DFT results

Calculations on MgSb2Te4 in C2/m with r2SCAN+rVV10 yield an electrons per atom (filled shells, Sb 5s) of 2.0, a band centre from the valence band top (filled shells, Sb 5s) of -8.82 eV, an electrons per atom (filled shells, Sb 5p) of 2.7, an electrons per atom (filled shells, Te 5s) of 1.9, a band centre from the valence band top (filled shells, Te 5s) of -11.07 eV and an electrons per atom (filled shells, Te 5p) of 4.5.
Calculations on La4RhZn in F-43m, cubic with r2SCAN meta-GGA yield an electrons per atom (filled shells, La 5d) of 2.3, a band centre from the Fermi level (filled shells, La 5d) of -1.44 eV, an electrons per atom (filled shells, La 4f) of 0.1, a band centre from the Fermi level (filled shells, La 4f) of -1.45 eV, an electrons per atom (filled shells, Rh 4d) of 8.3 and a band centre from the Fermi level (filled shells, Rh 4d) of -2.77 eV.
With r2SCAN meta-GGA, we obtain for LiThAsO in P4/nmm, tetragonal an electrons per atom (filled shells, As 4p) of 4.2, a band centre from the valence band top (filled shells, As 4p) of -1.80 eV, an electrons per atom (filled shells, O 2p) of 4.6 and a band centre from the valence band top (filled shells, O 2p) of -5.17 eV.
Calculations on Bi3OTe3 in P63/m, hexagonal with r2SCAN+rVV10 yield an electrons per atom (filled shells, Te 5s) of 1.9, a band centre from the Fermi level (filled shells, Te 5s) of -11.64 eV, an electrons per atom (filled shells, Te 5p) of 4.3 and a band centre from the Fermi level (filled shells, Te 5p) of -3.04 eV.
Calculations on VFePd4 in P4/mmm, tetragonal with r2SCAN meta-GGA yield an electrons per atom (filled shells, V 3d) of 3.7, a band centre from the Fermi level (filled shells, V 3d) of -1.83 eV, an electrons per atom (filled shells, Fe 3d) of 6.4, a band centre from the Fermi level (filled shells, Fe 3d) of -3.49 eV, an electrons per atom (filled shells, Pd 4d) of 9.3 and a band centre from the Fermi level (filled shells, Pd 4d) of -3.15 eV.
Calculations on Ag3CdCl8 in C2/m, monoclinic with r2SCAN+rVV10 yield an electrons per atom (filled shells, Ag 4d) of 9.5, a band centre from the Fermi level (filled shells, Ag 4d) of -3.51 eV, an electrons per atom (filled shells, Cd 4d) of 10, a band centre from the Fermi level (filled shells, Cd 4d) of -7.45 eV, an electrons per atom (filled shells, Cl 3p) of 5.5 and a band centre from the Fermi level (filled shells, Cl 3p) of -2.67 eV.
With r2SCAN meta-GGA, we obtain for La2Zn4GaGe3 in P-4m2, tetragonal an electrons per atom (filled shells, Ge 4p) of 3.5 and a band centre from the Fermi level (filled shells, Ge 4p) of -3.42 eV.
With r2SCAN+U, we obtain for NiVSbO6 in P-31c, trigonal an electrons per atom (filled shells, Ni 3d) of 8.1, a band centre from the valence band top (filled shells, Ni 3d) of -2.58 eV, an electrons per atom (filled shells, V 3d) of 2.8, a band centre from the valence band top (filled shells, V 3d) of -3.71 eV, an electrons per atom (filled shells, Sb 5s) of 0.7 and a band centre from the valence band top (filled shells, Sb 5s) of -7.99 eV.
Calculations on HfPtCuAl in F-43m with r2SCAN meta-GGA yield an electrons per atom (filled shells, Al 3p) of 2.6 and a band centre from the Fermi level (filled shells, Al 3p) of -3.65 eV.
Calculations on C13H10ClNO2 in P1, triclinic with r2SCAN+rVV10 yield an electrons per atom (filled shells, N 2p) of 3.3, a band centre from the valence band top (filled shells, N 2p) of -5.64 eV, an electrons per atom (filled shells, Cl 3p) of 5.1 and a band centre from the valence band top (filled shells, Cl 3p) of -3.45 eV.
With r2SCAN meta-GGA, we obtain for MgRuRhSb in F-43m, cubic an electrons per atom (filled shells, Ru 4d) of 7.9, a band centre from the Fermi level (filled shells, Ru 4d) of -2.68 eV, an electrons per atom (filled shells, Rh 4d) of 8.7, a band centre from the Fermi level (filled shells, Rh 4d) of -3.32 eV, an electrons per atom (filled shells, Sb 5s) of 1.5 and a band centre from the Fermi level (filled shells, Sb 5s) of -11.54 eV.
Calculations on La2Rh3Cu7 in P2/m, monoclinic with r2SCAN meta-GGA yield an electrons per atom (filled shells, La 5d) of 2.2, a band centre from the Fermi level (filled shells, La 5d) of -2.92 eV, an electrons per atom (filled shells, La 4f) of 0.2, a band centre from the Fermi level (filled shells, La 4f) of -2.02 eV, an electrons per atom (filled shells, Rh 4d) of 8.5 and a band centre from the Fermi level (filled shells, Rh 4d) of -2.15 eV.